First-principles data

NHN* dissociation to NH* + N* at the (111) surface of rhodium by optB88-vdW//rev-vdW-DF2 (remark: not checked against measurements) → ΔEr (each adsorbed species calculated separately) -1.40 eV
clean (110) surface of tungsten, tricarbonyl(trimethylenemethane)ruthenium adsorbed on a full inhibitor layer of butanal (bound by butanal → C4H7O* + ½ H2; 4.0 per nm²), less one molecule per cell,, 1.48 nm² supercell by optB88-vdW//r2SCAN+rVV10 (remark: not checked against measurements; it binds more strongly between the inhibitors) → ΔE_ads for the molecularly adsorbed state (negative = stable) -1.01 eV
Si(111), with one H on each top Si atom, etch step (*Si)3Si• + SF4(g) → (*Si)3SiF + SF3(g) (the dangling bond taking F from SF4), 1.15 nm² cell by r2SCAN+rVV10 → change in outward dipole moment per cell from the initial surface to the transition state -0.36 e Å, Hirshfeld partial charge on the reacting silicon in the transition state 0.09 e, Hirshfeld partial charge on the reacting sulfur in the transition state 0.42 e, Hirshfeld partial charge on the reacting fluorine in the transition state -0.16 e
tetragonal (P42/nmc) Hf0.5Zr0.5O2 with Cd on 3.12% of the cation sites and compensating vacancies on 1.56% of the O sites, stress-free, one quasi-random Zr16Hf15CdO63 cell by HSE06 on r2SCAN+rVV10 geometries (remark: not checked against measurements) → ΔE_HOMO relative to the polar Pca2_1 phase, aligned at the anions -0.04 eV, anion-aligned conduction band edge, with the polar Pca21 phase's conduction band edge as zero 0.48 eV
layered hexagonal (held flat) ZnO with Be on 25% of the cation sites, stress-free, one quasi-random Zn36Be12O48 cell by r2SCAN+rVV10 → volume/cation 20.63 Å³, c/a ratio 1.439
gas-phase reaction [Ga(NH2)3]2 → 2 Ga(NH2)3 by PBE0-D3(BJ) (remark: not checked against measurements) → Δ_dissH(298 K) 159.7 kJ/mol, reaction entropy at 298 K and 1 bar 168 J/(mol K)
HCl on hydroxylated monoclinic HfO2(001) with 7.6 bridging OH per nm², coverage 0.95 per nm², reacted: split into Cl (on Hf) and H (on O), 1 Cl-H bond opened by ωB97M-V//r2SCAN+rVV10 (remark: not checked against measurements; other products may be lower) → adsorption energy with surface reaction, referenced to the gas-phase molecule (exothermic negative) -1.63 eV
native oxide of Co metal (wurtzite CoO(0001) model, 5.7 bridging OH groups per nm²), reaction HfCl4 → HfCl3* + Cl* at a full inhibitor layer of aniline (bound by aniline + OH* → C6H6N* + H2O; 3.6 per nm²), less one molecule per cell,, 1.40 nm² supercell by r2SCAN+rVV10 → reacting Hf-O distance at the transition state 2.02 Å, reacting Cl-Co distance at the transition state 2.28 Å, reacting Hf-Cl distance at the transition state 3.27 Å
Pt_Al defect 2.2 Å beneath the Al/Rh-terminated (110) surface of RhAl by RPBE on rescaled rev-vdW-DF2 geometries (remark: the same calculation in rev-vdW-DF2 missed its lab check on pure metals) → Pt-for-Al substitution energy vs. solid platinum and aluminum 2.58 eV, impurity segregation energy, E(this site) − E(same site type 4.3 Å deep) -0.02 eV
single Ru adatom on Mo(110) with Pd in a quarter of its top layer by transition-state theory on PBEsol with r2SCAN+rVV10's prefactor (remark: not checked against measurements; the added element's arrangement is assumed) → hop frequency per pathway in the easiest direction at 25 °C 1.9e-09 s⁻¹, hop frequency per pathway in the easiest direction at 100 °C 3.2e-05 s⁻¹, hop frequency per pathway in the easiest direction at 250 °C 2.1 s⁻¹, hop frequency per pathway in the easiest direction at 400 °C 960 s⁻¹
Mo/N-terminated β-Mo2N(001) with adsorbed MoOCl4 by detailed balance with unit sticking on optB88-vdW//rev-vdW-DF2 (remark: the same calculation in rev-vdW-DF2 missed its lab check on binding energies; some starts fell apart, so it may be short-lived) → log10(kd/s⁻¹) for desorption at 200 °C -47.9, log10(kd/s⁻¹) for desorption at 300 °C -36.3, log10(kd/s⁻¹) for desorption at 400 °C -28.2
a-SiO2 on a-InGaZnO4 (model 2), O atom (bonded to 1 W at 1.74 Å and 1 Ga at 2.01 Å with an angle of 140°; bonded to the added W; 6.1 Å into the amorphous InGaZnO4 from the interface) at W on Ga's site with added H (charge +4; 5.9 Å into the amorphous InGaZnO4 from the interface) in a stack by HSE06 ΔSCF (remark: atoms' shifts narrowly missed their lab check; one small model of the interface; includes a wider rearrangement of the stack) → O 1s BE shift vs. the same atom without the defect 1.24 eV
*Al(C2H5)I → *AlI + *C2H5 on the Al-terminated (110) facet of Al3Ta by optB88-vdW//rev-vdW-DF2 (remark: the same calculation in rev-vdW-DF2 missed its lab check; the saddle has no imaginary mode on a rigid slab) → activation energy from the adsorbed reactant 0.80 eV
InGaZnO4 (space group R3m) doped with 1.4×10²¹ cm⁻³ Al on 11.1% of the Zn sites, crystalline, Ga and Zn in distinct layers, ordered neutral dopants, lattice constants fixed at pristine r2SCAN values, SOC neglected by TASK on r2SCAN geometries (remark: the same calculation in HSE06 missed its lab check) → theoretical band gap change of the undoped host at the same electron concentration in a jellium background -0.034 eV, absorption-edge upshift ΔE (undoped host + jellium, same electron concentration n) 1.243 eV, Drude effective mass of the pure host with as many conduction electrons on a homogeneous positive background 0.473 m_0, unscreened Drude plasma energy with the dopants replaced by jellium at the same free-electron density 1.99 eV
rupture of the silicon–oxygen bond of the low-k organosilicate model compound Si(CH3)2F-OSiH3 by the combined action of HF and H3O⁺ in an aqueous medium, 1 M pre-complexed etchant, +3 explicit H2O, direct reaction, no adduct formed by ωB97M-V/SMD//B3LYP-D4 (remark: this method missed its lab check) → G(reactant complex) − G(separated reactants) at 25 °C 31.0 kJ/mol, relative Gibbs energy of the TS at 25 °C (Si-F formation, Si-O cleavage and 3 H transfers, separated reactants = 0) 87.5 kJ/mol, ΔG of the product complex vs. separated reactants (25 °C) 19.5 kJ/mol
gaseous MnCl(CO)5⁻, doublet, anion of: pentacarbonylchloromanganese by ωB97X-D3(BJ) → charge on the Mn atom from Hirshfeld population analysis (HPA) -0.10 e, charge on the Cl atom from Hirshfeld population analysis (HPA) -0.54 e, min. signed Hirshfeld charge on one CO ligand -0.15 e, highest sum of the C and O Hirshfeld charges within one carbonyl ligand -0.05 e, Hirshfeld spin population ρ_spin(Mn) 0.54, Hirshfeld spin population ρ_spin(Cl) 0.19